With RPBE//r²SCAN+rVV10, we obtain for the etch step (*O)3Si(OH) + HCOOH(g) → (*O)2Si(OCHO)(OH) + *OH (HCOOH breaking the Si-O back bond) on amorphous SiO2 with 4.1 OH per nm² (at the Si that starts bonded to O at 1.59, O at 1.62, O at 1.64 and O at 1.65 Å, whose 1.62 Å bond breaks, 1.45 nm² cell) (remark: r2SCAN+rVV10 missed its lab check on barriers; one patch of a glass that a learned potential made; one site of one small amorphous model; the saddle may be that of another motion; the surface is metastable, as it has a lower form) an Ea (from the adsorbed state) of 1.53 eV, a ΔETS vs. isolated reactants of 1.23 eV and a backward activation energy Ea,b of 0.09 eV.

Calculations on the reaction Si-H* + HfCl4 → Si-HfCl3* + HCl on Si(100) (2×1) reconstructed surface with every dimer atom capped by one H (A = 1.18 nm² per cell) with rev-vdW-DF2//r²SCAN+rVV10 (remark: r2SCAN+rVV10 missed its lab check on barriers) yield an activation barrier relative to the adsorbed state of 1.64 eV and a saddle-point energy relative to the isolated reactants of 1.22 eV.

With rev-vdW-DF2//r²SCAN+rVV10, we obtain for the etch step (*N)2(*NH)SiF + HCl(g) → (*N)2SiClF···*NH2 (HCl adding across the Si-N back bond (to *NH)) on β-Si3N4(0001) with 6.0 F and 6.0 NH per nm² (1.50 nm² cell) (remark: r2SCAN+rVV10 missed its lab check on barriers) an Ea (from the adsorbed state) of 1.26 eV, a ΔETS vs. isolated reactants of 1.03 eV, a backward activation energy Ea,b of 0.27 eV and an overall activation energy (maximum energy increase from any state to any subsequent state) of 1.26 eV.

Calculations on the reaction pyrrole → C4H4N* + H* (by C-H scission, with the H going to the surface's N) on clean TiN(100) surface (A = 1.16 nm² per cell) with RPBE//r²SCAN+rVV10 (remark: r2SCAN+rVV10 missed its lab check on barriers; its electronic state is in doubt) yield an activation barrier relative to the adsorbed state of 1.09 eV and a saddle-point energy relative to the isolated reactants of 1.34 eV.

With rev-vdW-DF2//r²SCAN+rVV10, we obtain for the reaction BuNH2 → C4H10N* + H* (by N-H scission; BuNH2 = butylamine) on amorphous HfO2 with 6.7 OH per nm² (1.19 nm² cell) (remark: r2SCAN+rVV10 missed its lab check on barriers; a lower path may exist; one patch of a glass that a learned potential made) an activation barrier relative to the adsorbed state of 1.22 eV and a saddle-point energy relative to the isolated reactants of -0.08 eV.

Calculations on the reaction O-H* + O-InMe2* → (O)2InMe* + CH4 (later ligand exchange; following O-H* + InMe3 → O-InMe2* + CH4; the grafted In is bonded to one O and one OH of the surface) on hydroxylated α-Al2O3(0001), with 15.3 bridging OH per nm² (1.37 nm² cell) with HSE06-D3(BJ)//r²SCAN+rVV10 (remark: r2SCAN+rVV10 missed its lab check on barriers) yield an activation barrier of 0.96 eV and an energy barrier of the reverse surface reaction, from adsorbed products of 1.59 eV.